Calculated properties

| formula | space group | case | method | remark | result | observed |
|---|---|---|---|---|---|---|
| monoclinic Ga4Al3N5P2 | Cm | - | r2SCAN meta-GGA | - | lattice parameter a 24.46 Å; lattice parameter b 3.344 Å; c-axis lattice parameter 4.624 Å | - |
| monoclinic MgZn2O3 | Pm | V_O^0 defect (site 2 of 6), 24-atom cell, chemical potentials of the pure elements | MACE-MPA-0+D3(BJ) (machine-learned potential) | - | defect formation energy 4.82 eV | - |
| monoclinic WSnS4 | Cm | 2D sheet, 1 monolayer | DFT-LDA | - | computed VBM–CBM gap 0.00 eV | - |
| hexagonal CaPd12 | P6/mmm | Ni_Pd defect (10-fold site), 1 out of 36 | r2SCAN meta-GGA | - | lattice parameter a 5.223 Å; c-axis lattice parameter 8.999 Å; average distance from the dopant site to its 10 nearest neighbors 2.628 Å; lattice volume change on a per-atom basis -0.635 % | - |
| monoclinic Cs2SnHg2Te4 | C2/m | (010)-oriented surface, film 9.4 angstroms in thickness | r2SCAN meta-GGA | - | ionization potential (IP) 3.94 eV | - |
| pyrite PtN2 | - | Mn_Pt defect, 1 out of 16 | r2SCAN0 | - | computed max. energy gap near E_F 1.912 eV; computed occupied-unoccupied gap 1.912 eV; total spin moment per cell 3 μ_B; largest single-site spin moment (m_max) 3.363 μ_B | - |
| orthorhombic HfFeB4 | Cmmm | V_B^0 defect (site 3 of 3), 24-atom cell, chemical potentials of the pure elements | MACE-MPA-0 (machine-learned potential) | - | defect formation energy 1.62 eV | - |
| tetragonal HfZr3O8 | I-42m | Li_i^0 defect, simulation box of 24 atoms | DFT (PBEsol) | - | reflectance at 589 nm 14.24 %; real refractive index (589 nm) 2.207; absorption index k at 589 nm 0.096; real refractive index (193 nm) 2.795; absorption index k at 193 nm 1.001 | - |
| triclinic MnIr2Ni6 | P-1 | - | r2SCAN meta-GGA | not the ground state | net spin moment 0.95 μB per atom | - |
| BaSi4O9 | P-6c2 | Pt substituting for Si (6-fold site), 1 in 8 | HSE06 hybrid DFT | - | computed max. energy gap near E_F 5.027 eV; computed occupied-unoccupied gap 5.027 eV | - |
| rhombohedral Pb2CdSnTe4 | R3m | (11-20)-oriented surface, film 6.7 angstroms in thickness | HSE06 hybrid DFT | - | electron affinity 4.18 eV | - |
| cubic RaHfO3 | Pm-3m | - | HSE06 hybrid DFT | - | computed max. energy gap near E_F 5.165 eV; computed occupied-unoccupied gap 5.165 eV | - |
| orthorhombic Y2Cr3FeCo2C2 | Fmmm | - | HSE06 hybrid DFT | not the ground state; doubtful: the cell isn't fully relaxed | volume per atom 14.0 Å³/atom | - |
| tetragonal Ag2CdI4 | I-42m | (101)-oriented surface, film 5.7 angstroms in thickness | HISS | - | computed minimum direct energy gap 4.043 eV | - |
| orthorhombic Co5Ga3 | Cmmm | V_Ga^0 defect (14-fold site), simulation box of 32 atoms | r2SCAN meta-GGA | - | average DOS within approximately ±0.4 eV of the Fermi level 0.641 states/eV per atom; spin polarization near the Fermi level -40.96 %; total spin moment per cell 25.73 μ_B; largest single-site spin moment (m_max) 2.164 μ_B | - |
| InGaPSb | P3m1 | (11-20) surface, 8.4 Å film | DFT (PBEsol) | - | computed minimum direct energy gap 1.022 eV | - |
| orthorhombic Cd6STe5 | C222 | Se_Te defect (site 1 of 3), 1 out of 20 | PET-OMat-S (machine-learned potential) | - | substitutional energy -0.28 eV | - |
| rhombohedral La2O3 | R-3c | - | HSE06 hybrid DFT | - | E_f -3.48 eV atom⁻¹ | La2O3 (hexagonal, P-3m1): formation enthalpy = -428.6 kcal/mol (298 K) |
| rhombohedral In4GaAl2As7 | R3m | Al_In^0 defect (site 4 of 4), simulation box of 42 atoms | r2SCAN meta-GGA | - | average outward displacement of the defect's nearest neighbors -0.144 Å; largest displacement of a host atom 0.171 Å | - |
| Pb8Sn2Se5Te5 | P1 | Br substituting for Se (site 3 of 5), 1 in 10 | HSE06 hybrid DFT | - | computed max. energy gap near E_F 0.708 eV; computed occupied-unoccupied gap 0.000 eV | - |
| Mo2SSe2Te | - | P_Se defect (site 2 of 2) in a sheet, 1 out of 12 | HSE06 hybrid DFT | doubtful | electron affinity 4.51 eV | - |
| In5N3P2 | Cm | - | r2SCAN meta-GGA | - | average DOS within approximately ±0.4 eV of the Fermi level 0.075 states/eV per atom | - |
| orthorhombic Ti6NbBi | Amm2 | - | r2SCAN meta-GGA | - | average DOS within approximately ±0.4 eV of the Fermi level 1.125 states/eV per atom | - |
| Ga6N5As | Cm | neutral Ga vacancy (site 5 of 6), 24-atom cell | HSE06 hybrid DFT | doubtful: a label or description may not fit the structure that was computed | average DOS within approximately ±0.4 eV of the Fermi level 0.104 states/eV per atom | - |